DFT results

When orthorhombic S2Tb2Te [Immm] is calculated with r²SCAN+rVV10, the effective mass of electrons is 0.42 m₀.
When Sc4GeC2 [Cmcm] is calculated with r2SCAN meta-GGA, the electric field gradient V_zz at Ge is 11.0 ×10²¹ V/m², the asymmetry parameter of the electric field gradient at Ge is 0.30, the magnitude of the Ge quadrupole coupling constant is 52.1 MHz, the highest ν_NQR(Ge) is 8.62 MHz, the electric field gradient V_zz at C is 0.37 ×10²¹ V/m² and the asymmetry parameter of the electric field gradient at C is 0.01.
We ran r²SCAN+U on SrMn2(PO4)2 [R-3] and found that its mean Bader effective charge Q_B of Sr is 1.72 e, its mean Bader effective charge Q_B of Mn is 1.57 e, its mean Bader effective charge Q_B of P is 3.85 e and its mean Bader effective charge Q_B of O is -1.57 e.
When monoclinic AuFeTe4 [C2/m] is calculated with r²SCAN+rVV10, the mean Bader effective charge Q_B of Fe is 0.60 e, the mean Bader effective charge Q_B of Au is -0.28 e and the mean Bader effective charge Q_B of Te is -0.08 e.
We ran r²SCAN+rVV10 on monoclinic AgBr5CsLa [C2/c] and found that its effective mass of electrons is 19.00 m₀.
When hexagonal K3O7Si2Sm [P6_3/mcm] is calculated with r2SCAN meta-GGA, the formation energy is -2.92 eV per atom.
We ran r2SCAN meta-GGA on monoclinic CCo2Ge2Sr2 [C2/m] and found that its magnetization M is 0.00 μB per atom.
We ran r2SCAN meta-GGA on tetragonal BCr (remark: metallic, and in good metals electrons carry most of the heat) and found that its Pugh's ratio B/G is 1.12, its v_l is 9.71 km s⁻¹, its shear sound velocity is 6.20 km s⁻¹, its v_m is 6.81 km s⁻¹, its Θ_D is 1004 K and its minimum lattice thermal conductivity is 3.0 W m⁻¹ K⁻¹.
When monoclinic In3NpTe6Y2 [C2/m] is calculated with r²SCAN+rVV10, the mean Bader effective charge Q_B of Y is 1.83 e, the mean Bader effective charge Q_B of In is 0.56 e, the mean Bader effective charge Q_B of Np is 1.62 e and the mean Bader effective charge Q_B of Te is -1.16 e.
We ran r²SCAN+rVV10 on the 121Sb Mössbauer resonance in anti-Th3P4-type Sb3Y4 and found that its δ(Sb) relative to InSb is 1.69 mm/s, its signed quadrupole coupling constant (QCC) of Sb is -3.42 mm/s, its electric field gradient V_zz at Sb is 7.80 ×10²¹ V/m² and its asymmetry parameter of the electric field gradient at Sb is 0.00.
We ran r2SCAN meta-GGA on trigonal AgAlCuF6 [P-31c] and found that its theoretical E_gap is 0.82 eV.
We ran r2SCAN meta-GGA on orthorhombic Hf3Ni2Ta [Fmm2] and found that its electric field gradient V_zz at Ta is 11.6 ×10²¹ V/m², its asymmetry parameter of the electric field gradient at Ta is 0.87, its magnitude of the Ta quadrupole coupling constant is 890 MHz, its highest ν_NQR(Ta) is 175 MHz, its electric field gradient V_zz at Ni is -2.27 ×10²¹ V/m² and its asymmetry parameter of the electric field gradient at Ni is 0.31.
When Ca2Al3Ge [Pmm2] is calculated with r2SCAN meta-GGA, the CIE 1976 lightness is 75, the CIE 1976 a* coordinate is -1, the CIE b* is 8 and the colour coordinate C* (CIELAB) is 8.
We ran r2SCAN meta-GGA on hexagonal Hf5OSn3 [P6_3/mcm] and found that its mean Bader effective charge Q_B of Hf is 1.24 e, its mean Bader effective charge Q_B of Sn is -1.58 e and its mean Bader effective charge Q_B of O is -1.47 e.
When Ra2AlCmO5 [P21/m] is calculated with r2SCAN meta-GGA, the total magnetic moment is 0.00 μB per formula unit.
We ran r2SCAN meta-GGA on tetragonal FeNb6Pd [I4/mmm] and found that its ħω_p is 3.68 eV, its RMS Fermi velocity is 2.88 ×10⁵ m/s, its ρ_0 × λ is 12.5 ×10⁻¹⁶ Ω m², its lowest Drude plasma frequency is 3.11 eV, its plasma frequency along the direction where it is highest is 3.93 eV and its resistivity–mean free path product along the best axis is 11.3 ×10⁻¹⁶ Ω m².